First-principles data

1. rhombohedral perovskite lanthanum aluminate, substitutional Sc impurity at the Al site (Sc_Al), charge 0, atom: O with 1 Al at 1.84 Å, 1 Sc at 2.03 Å and 4 La at 2.49 to 2.97 Å, 2.0 Å from the defect: HSE06 ΔSCF on r2SCAN geometries (remark: such values missed their lab check) O 1s core-electron binding energy shift (ΔCEBE) relative to the pristine lattice -0.11 eV
2. N5 Ta4 in I4/m, substitutional Sb impurity at the Ta site (Sb_Ta), rich limits set by the pure elements or spontaneous vacancies, ignoring other compounds: RPBE on r2SCAN geometries (remark: not checked against measurements) Sb impurity formation energy in the Ta-rich limit, referenced to bulk Sb 6.47 eV, Sb impurity formation energy in the N-rich limit, referenced to bulk Sb 4.70 eV